DFT results

- La₆InAl (space group P4/mmm, tetragonal): isotropic Eliashberg theory in PBEsol isotropic Eliashberg Tc 10.6 K
- LaRuGe (space group P4/nmm): isotropic Eliashberg theory in PBEsol isotropic Eliashberg Tc 0.8 K